Simulation summary

Co<sub>2</sub>CaSi<sub>2</sub> (I4/mmm, tetragonal), at the lattice parameters of CaAg<sub>2</sub>Si<sub>2</sub> / HSEsol / net moment: 0.31 μB per atom